formula; system; method; remark; ΔE_elec of reaction [eV]; thermodynamic driving force as ΔG of reaction at 200 °C, each gas at 1 bar [eV]; thermodynamic driving force as ΔG of reaction at 300 °C, each gas at 1 bar [eV]; thermodynamic driving force as ΔG of reaction at 400 °C, each gas at 1 bar [eV]
the reaction Co(tmeda)Cl2(g) + 2 HCOOH(g) → Co(s) + CH3N(CH3)CHCHN(CH3)CH3(g) + 2 CO2(g) + 2 H2(g) + 2 HCl(g); tmeda: tetramethylethylenediamine; RPBE//rev-vdW-DF2; this method missed its lab check, putting depositions too far uphill; 1.15; -1.95; -2.46; -2.97
reaction Ni(dmap)2(g) + 2 SiH3N(CH3)2(g) → NiSi2(s) + Hdmap(g) + CH3N(CH3)CH2C(CH3)O(g) + 2 HN(CH3)2(g) + 2 H2(g); Hdmap: 1-dimethylamino-2-propanol, dmap: 1-dimethylamino-2-propoxide; r2SCAN+rVV10//rev-vdW-DF2; this method missed its lab check, putting depositions too far uphill; -0.55; -2.76; -3.22; -3.67
reaction Ru(hfac)2(CO)2(g) + Al(CH3)3(g) → Ru(s) + Al(hfac)(CH3)2(g) + Hhfac(g) + 1/2 C2H4(g) + 2 CO(g); Hhfac: hexafluoroacetylacetone (enol), hfac: hexafluoroacetylacetonate; RPBE//rev-vdW-DF2; this method missed its lab check, putting depositions too far uphill; 0.19; -1.84; -2.23; -2.62
reaction Pt(MeCp)(CH3)3(g) + CH3CH2OH(g) → Pt(s) + cyclo[C(CH2)CHCHCHCH](g) + CH3CHO(g) + 3 CH4(g); -; rev-vdW-DF2; this method missed its lab check, putting depositions too far uphill; -1.06; -3.18; -3.57; -3.95
reaction Rh(EtCp)(chd)(g) + 17/2 H2(g) → Rh(s) + C6H6(g) + 7 CH4(g); chd: 1,3-cyclohexadiene; rev-vdW-DF2; this method missed its lab check, putting depositions too far uphill; -7.35; -5.87; -5.81; -5.71
reaction TaH3Cp2(g) + 2 SiCl4(g) + 25/6 H2(g) → TaSi2(s) + 10/3 CH3CCH(g) + 8 HCl(g); -; rev-vdW-DF2; this method missed its lab check, putting depositions too far uphill; 9.75; 6.05; 5.27; 4.50
reaction 2 WOCl4(g) + 3 HCHO(g) → W(s) + WO2Cl2(g) + 3 CO(g) + 6 HCl(g); -; RPBE//rev-vdW-DF2; this method missed its lab check, putting depositions too far uphill; 2.50; -1.32; -2.00; -2.69
reaction Mo(PhMe)2(g) + 20/3 (CH3)2NNH2(g) → Mo(s) + 20/3 CH3NCH2(g) + 20/3 HCN(g) + 22/3 CH4(g); -; rev-vdW-DF2; this method missed its lab check, putting depositions too far uphill; 4.38; -7.25; -9.36; -11.46
reaction Al(CH3CH(CH2)CH3)3(g) + RuCp2(g) → RuAl(s) + 23/8 CH3C(CH2)CH3(g) + 7/2 CH3CCH(g); -; optB88-vdW//rev-vdW-DF2; this method missed its lab check, putting depositions too far uphill; 5.26; 1.01; 0.20; -0.60
the reaction ZrCp2Cl2(g) + 2 SiH3N(CH3)2(g) → ZrSi2(s) + 6 C2H4(g) + 2 HCN(g) + 2 HCl(g); -; r2SCAN+rVV10//rev-vdW-DF2; this method missed its lab check, putting depositions too far uphill; 9.12; 3.67; 2.61; 1.55
reaction 2 CoCp(CO)2(g) + 9 AlH3(N(CH3)3)(g) → Co2Al9(s) + 9 N(CH3)3(g) + 2 CH3CHCH2(g) + 2 C2H4(g) + 4 CO(g) + 17/2 H2(g); -; rev-vdW-DF2; this method missed its lab check, putting depositions too far uphill; -1.64; -10.60; -12.47; -14.33
Ti₅Si₃ deposition via 5 TiI₄(g) + 30 SiH₂Cl₂(g) → Ti₅Si₃(s) + 20 SiCl₃I(g) + 16 H₂(g) + 7 SiH₄(g); -; r2SCAN+rVV10//rev-vdW-DF2; this method missed its lab check, putting depositions too far uphill; 3.73; 0.95; 0.53; 0.08